First-principles data

According to PBEsol, a (100) thin film of Zn<sub>2</sub>In<sub>3</sub> (about 11 Å thick, with Mg for the outermost In) has a mean distance to the nearest neighbour of 2.712 Å, a height between the outermost atoms of 8.882 Å and a distance from a replaced site to the nearest atom of the rest of the film of 2.800 Å.
At the r2SCAN level, a rhombohedral Sc<sub>4</sub>PdCu<sub>2</sub>Ga(10-10) slab (R-3m, no. 166) (5.3 Å film) shows a mean distance to the nearest neighbour of 2.651 Å, a distance between the film's outermost nuclei of 3.924 Å and a shortest distance between two atoms of 2.576 Å.
According to r2SCAN, a tetragonal ZrPd<sub>5</sub>In<sub>4</sub>(1 1 0) slab (P4/mmm, no. 123) (4.7 Å film) has a mean distance to the nearest neighbour of 2.737 Å, a distance between the film's outermost nuclei of 2.900 Å and a shortest distance between two atoms of 2.677 Å.
According to HSE06, an orthorhombic GeO<sub>2</sub>(1 0 0) slab (Pnma, no. 62) (4.8 Å film) has a mean distance to the nearest neighbour of 1.778 Å, a distance between the film's outermost nuclei of 2.433 Å and a shortest distance between two atoms of 1.757 Å.
At the PBEsol level, a (0001) thin film of Mn<sub>2</sub>Ga<sub>2</sub>Si (about 10 Å thick (on the ordered crystal's own axes), with In for the outermost Ga) shows a mean distance to the nearest neighbour of 2.468 Å, a height between the outermost atoms of 9.483 Å and a distance from a replaced site to the nearest atom of the rest of the film of 2.807 Å.
At the r2SCAN level, a rhombohedral B<sub>5</sub>PAs<sub>3</sub>Sb(11-20) slab (R3m, no. 160) (5.1 Å film) shows a mean distance to the nearest neighbour of 2.023 Å, a distance between the film's outermost nuclei of 4.241 Å and a shortest distance between two atoms of 1.899 Å.
At the HSE06 level, a tetragonal Cs<sub>2</sub>VF<sub>4</sub>(1 0 0) slab (I4/mmm, no. 139) (10.6 Å film) (remark: not the ground state) shows a mean distance to the nearest neighbour of 2.351 Å, a distance between the film's outermost nuclei of 8.556 Å and a shortest distance between two atoms of 2.060 Å.
At the r2SCAN level, the (110) surface of Sr8RhAu2 (C2/m) (7.6 Å film) shows a mean distance to the nearest neighbour of 2.948 Å, a distance between the film's outermost nuclei of 5.772 Å and a shortest distance between two atoms of 2.882 Å.
At the PBEsol level, a (110) thin film of Ti<sub>2</sub>NbCo (about 8 Å thick (on the ordered crystal's own axes), with Ni for the outermost Co) shows a mean distance to the nearest neighbour of 2.546 Å, a height between the outermost atoms of 6.402 Å and a distance from a replaced site to the nearest atom of the rest of the film of 2.435 Å.
According to r2SCAN, a trigonal Y<sub>3</sub>PtZn<sub>2</sub>(11-20) slab (P-3m1, no. 164) (9.8 Å film) has a mean distance to the nearest neighbour of 2.895 Å, a distance between the film's outermost nuclei of 7.697 Å and a shortest distance between two atoms of 2.773 Å.
At the HSE06 level, a monoclinic K<sub>2</sub>Sn<sub>3</sub>Te<sub>5</sub>(1 0 0) slab (C2/m, no. 12) (6.8 Å film) shows a mean distance to the nearest neighbour of 3.026 Å, a distance between the film's outermost nuclei of 4.862 Å and a shortest distance between two atoms of 2.844 Å.
According to r2SCAN, the (100) surface of Ti4Nb4Zn (I4/mmm) (4.7 Å film) has a mean distance to the nearest neighbour of 2.721 Å, a distance between the film's outermost nuclei of 2.886 Å and a shortest distance between two atoms of 2.706 Å.
At the r2SCAN level, a rhombohedral Pd<sub>3</sub>Sn<sub>4</sub>(10-11) slab (R-3m, no. 166) (11.0 Å film) shows a mean distance to the nearest neighbour of 2.693 Å, a distance between the film's outermost nuclei of 9.331 Å and a shortest distance between two atoms of 2.647 Å.
According to r2SCAN, the (0001) surface of Ti2Mo5 (R-3m) (19.1 Å film) has a mean distance to the nearest neighbour of 2.621 Å, a distance between the film's outermost nuclei of 17.59 Å and a shortest distance between two atoms of 2.420 Å.
According to r2SCAN, a tetragonal CaNiSiGe<sub>2</sub>(1 0 0) slab (I4mm, no. 107) (4.2 Å film) has a mean distance to the nearest neighbour of 2.466 Å, a distance between the film's outermost nuclei of 2.841 Å and a shortest distance between two atoms of 2.254 Å.
According to r2SCAN, a tetragonal NiCu<sub>4</sub>(1 1 0) slab (I4/m, no. 87) (7.9 Å film) has a mean distance to the nearest neighbour of 2.436 Å, a distance between the film's outermost nuclei of 6.881 Å and a shortest distance between two atoms of 2.406 Å.
At the r2SCAN level, the (110) surface of Cr3CN (Cmcm) (5.3 Å film) shows a mean distance to the nearest neighbour of 1.885 Å, a distance between the film's outermost nuclei of 3.992 Å and a shortest distance between two atoms of 1.821 Å.
According to r2SCAN, a monoclinic Rh<sub>2</sub>CoSe<sub>6</sub>(1 0 0) slab (C2/m, no. 12) (9.1 Å film) has a mean distance to the nearest neighbour of 2.418 Å, a distance between the film's outermost nuclei of 7.664 Å and a shortest distance between two atoms of 2.395 Å.
At the r2SCAN level, an orthorhombic Y<sub>2</sub>Rh<sub>2</sub>In(0 1 0) slab (Immm, no. 71) (11.6 Å film) shows a mean distance to the nearest neighbour of 2.703 Å, a distance between the film's outermost nuclei of 10.75 Å and a shortest distance between two atoms of 2.472 Å.
At the r2SCAN level, the (001) surface of BaIn (Cmcm) (5.5 Å film) shows a mean distance to the nearest neighbour of 3.306 Å, a distance between the film's outermost nuclei of 3.856 Å and a shortest distance between two atoms of 2.964 Å.
According to r2SCAN, a trigonal ordered Sr<sub>0.25</sub>Ca<sub>0.75</sub>Cu(11-20) slab (P3m1, no. 156) (8.3 Å film) has a mean distance to the nearest neighbour of 2.681 Å, a distance between the film's outermost nuclei of 6.488 Å and a shortest distance between two atoms of 2.354 Å.
According to r2SCAN, a tetragonal Sc<sub>3</sub>Ir<sub>2</sub>Cu(1 1 0) slab (P4/mmm, no. 123) (8.9 Å film) has a mean distance to the nearest neighbour of 2.686 Å, a distance between the film's outermost nuclei of 6.982 Å and a shortest distance between two atoms of 2.632 Å.
According to HSE06, a monoclinic BaLa<sub>2</sub>SnO<sub>6</sub>(0 0 1) slab (P2<sub>1</sub>/c, no. 14) (17.4 Å film) has a mean distance to the nearest neighbour of 2.176 Å, a distance between the film's outermost nuclei of 17.07 Å and a shortest distance between two atoms of 2.013 Å.
At the PBEsol level, the (10-10) surface of Nb2CoNi3 (P63/mmc) (4.1 Å film) shows a mean distance to the nearest neighbour of 2.381 Å, a distance between the film's outermost nuclei of 2.767 Å and a shortest distance between two atoms of 2.324 Å.